H2O2 adsorbed on bare Pt(111), coverage 0.94 per nm², intact
functional: r2SCAN+rVV10
remark: this method missed its lab check; at best metastable, as a reacted form is lower in r2SCAN+rVV10
adsorption energy (negative if bound): -0.63 eV

bare Re(0001), ordered monolayer of the carboxylic acid C19H38O2 (R-COOH → RCOO* + ½ H2, R = octadecyl), 4.36 molecules per nm², 2 per cell
functional: rev-vdW-DF2
remark: not checked against measurements
reaction energy per molecule (from the uncoated surface and the gas, negative if favourable): -2.90 eV
reaction energy per area (from the uncoated surface and the gas, negative if favourable): -12.6 eV/nm²
work function of the uncoated surface: 5.28 eV

amorphous mixed oxide of indium, gallium and zinc in the atomic proportions 1:2:1, In atom (bonded to 5 O; 3.88 Å from the defect) at an O vacancy (charge 0; the missing O was bonded to 2 Ga and 1 Zn; nearest metals Zn at 1.6 Å, Ga at 1.7 Å, Ga at 2.3 Å, Ga at 2.8 Å and Zn at 3.7 Å)
functional: r2SCAN
remark: such values missed their lab check, which had only other elements; a learned potential made the glass
quadrupole coupling C_Q of ¹¹⁵In: 154 MHz
field-gradient asymmetry η: 0.38

monoclinic zirconium dioxide, La–La defect pair (LaZr–LaZr), charge -1, spin 1/2, about C1 symmetry
functional: PBEsol on HSE06 geometries
remark: this charge is never the stable one
net spin on all the La atoms: 0.01 electrons
net spin on all the O atoms: 1.02 electrons
net spin on all the Zr atoms: -0.03 electrons

interstitial O near the interface of SiO2 on the polar faces of 4H-SiC, 0.3 Å into the 4H-SiC from interface 1, the Si face, (0001), of 4H-SiC against SiO2, bonded to 1 C + 1 Si at charge 0, bonded to 4 Si at charge -2
functional: HISS
remark: one site in one model; one charge is only metastable; its depth differs with its charge; the same calculation in HSE06 missed its lab check
transition level above valence band of 4H-SiC (0/-1): 6.81 eV
transition level above valence band of 4H-SiC (0/-2): 4.06 eV

gaseous ZnH(SH), name: hydrido(sulfanyl)zinc
functional: G0W0@ωB97X-D3(BJ)//ωB97X-D3(BJ)
binding energy of occupied level 1 (counted from the highest, with levels of like energy grouped): 9.8 eV

Al(CH3CH(CH2)CH3)F adsorbed on Al/Ru-terminated RuAl(110)
functional: rev-vdW-DF2
shortest bond from adsorbate Al to surface Ru: 2.45 Å
shortest bond from adsorbate Al to surface Al: 2.77 Å
shortest bond from adsorbate C to surface Ru: 2.37 Å
Al-C bond length within the adsorbate: 2.19 Å
longest C-C bond length within the adsorbate: 1.55 Å
Al-F bond length within the adsorbate: 1.68 Å

H interstitial in amorphous SnO₂, mean over sites, Fermi level at the conduction band minimum, against ½H2
functional: HSE06 (relaxed in HSE06)
remark: a learned potential made the glass; not checked against measurements; some of its traps are shallow in r2SCAN, and may ionise in a larger cell
formation energy (charge -1): 0.14 eV

α-cristobalite SiO2(101) with 4.9 single silanols per nm², gain peak (mostly the O-H stretch of weakly hydrogen-bonded OH bonded to Si; the highest in wavenumber of 3 such) in the infrared difference spectrum (after less before, reacting groups only, field normal to the surface, 20 cm-1 line width) of the step O-H* + HfCp2Cl2 → O-Hf(C5H5)2Cl* + HCl, 1.6 nm² cell
functional: r2SCAN+rVV10
remark: not checked against measurements; the product may have lower forms
infrared intensity gained (per cell, as that of one line of the same height): 65 km/mol

N adsorbed on free-standing single-layer MoSi₂N₄
functional: HSE06
highest stable charge: 1 e
lowest stable charge: -1 e

amorphous Ga-Zn oxide (Ga:Zn = 1:2), Ga atom (bonded to 4 O at 1.81 to 1.88 Å) (the lower in coupling of 2 such), defect-free, quenched sample 3
functional: r2SCAN
remark: such values missed their lab check; a learned potential made the glass
quadrupole coupling C_Q of ⁷¹Ga: -11.4 MHz
field-gradient asymmetry η: 0.68

MgO [Fm-3m], B on Mg's site next to F on O's site, charge -1, spin 1/2, about Cs symmetry, nucleus: O with 5 Mg at 1.98 to 2.06 Å, 3.24 Å from the atom with the most spin
functional: HSE06
net p spin on the atom (in its PAW sphere): 0.005 electrons